Simulation summary

formula  symmetry  system  method  remark  low-frequency dielectric constant  experiment
Ca$_4$BiTe$_2$Br  I4/mmm, #139  -  DFT-PBEsol  doubtful  14.7  -
Ba$_2$AlO$_3$Cl  P4/nmm, #129  -  r2SCAN+D3(BJ)  -  14.3  -
Mg$_2$SiO$_4$  I$\bar{4}$2d, #122  -  r2SCAN+D3(BJ)-ATM  -  9.0  Mg2SiO4 (forsterite, Pnma): static permittivity 6.2 (at 1 MHz)
CsLi$_2$SbBr$_6$  R$\bar{3}$, #148  -  r2SCAN+D3(BJ)  -  9.8  -
LiZrPtGa  F$\bar{4}$3m, #216  -  DFT-PBEsol  -  25.0  -
SrHOI  P6$_3$mc, #186  -  DFT-PBEsol  -  7.5  -
CdPb3Ga4O10  P1  -  DFT-r2SCAN  -  17.3  -
RbBr  P6$_3$/mmc, #194  -  DFT-r2SCAN  -  4.8  RbBr (Fm-3m): static permittivity 4.83 (300 K)
K4HClBr2  P2/m  +2.25% biaxial strain in the (001) plane, other dimensions held  DFT-PBEsol  -  8.5  -
Ca$_3$AlGa$_2$Si$_2$NbO$_{14}$  C2, #5  -  DFT-r2SCAN  -  20.2  -
SiGeO4  P1  +1% biaxial strain in the (100) plane, other dimensions held  DFT-PBEsol  -  5.4  -
AgAlTe2  I-42d  +0.8% uniaxial strain along [110]  DFT-PBEsol  doubtful  10.9  -
SrPbF6  Fm-3m  -  DFT-PBEsol  -  5.1  -
ZnS  R3m, #160  -  DFT-PBEsol  -  8.9  ZnS (sphalerite, F-43m): static permittivity 8.3 (mineral)
GeCO$_2$Cl  C2/m, #12  -  DFT-r2SCAN  -  5.5  -
Na$_3$AgCl$_3$Br  Pm$\bar{3}$m, #221  -  DFT-PBEsol  -  10.4  -
RbNaMgO$_2$  C2/c, #15  biaxial ε$_∥$ = -1.5%, (001) plane  DFT-PBEsol  -  12.1  -
AlPS3Se  P1  -  DFT-r2SCAN  -  7.2  -
Ti$_2$Pt$_2$PbSi  P$\bar{4}$m2, #115  -  DFT-PBEsol  doubtful  26.7  -
InSeO3F  #11  -  DFT-r2SCAN  -  7.8  -
CuBC$_4$N$_4$  P$\bar{4}$3m, #215  biaxial ε$_∥$ = -0.8%, (001) plane  DFT-PBEsol  -  3.4  -
BaSBr  Immm, #71  -  DFT-PBEsol  -  7.1  -
TlHfS$_2$Cl  P2$_1$/m, #11  uniaxially strained by +3% along [010]  DFT-PBEsol  doubtful  25.6  -
NaMg$_2$AlS$_4$  I$\bar{4}$2m, #121  biaxial ε$_∥$ = -1.2%, (100) plane  r2SCAN+D3(BJ)  -  6.3  -
Mg$_2$TiGeO$_6$  C2/m, #12  with the lattice vectors of Mg$_2$SiGeO$_6$  DFT-r2SCAN  doubtful: two programs disagree under PBEsol  47.5  -
chalcopyrite AgAlSe$_2$  -  at p = 0.5 GPa  DFT-r2SCAN  -  8.4  -
ScAsS$_3$  R3c, #161  -  DFT-PBEsol  -  18.7  -
CsZnAgSe$_2$  Cmme, #67  -  N12  -  11.1  -
ordered CuZn$_{0.5}$Cd$_{0.5}$VO$_4$  C2/m, #12  -  DFT-PBEsol  -  15.9  -
K2InH5  P4/mmm  -  r2SCAN+D3(BJ)  -  9.5  -
Sc$_2$AlF$_9$  P$\bar{3}$m1, #164  biaxial ε$_∥$ = -2.4%, (0001) plane  DFT-PBEsol  -  6.9  -
MgSc$_2$Se$_2$Te$_2$  P1, #1  -  DFT-r2SCAN  -  8.4  -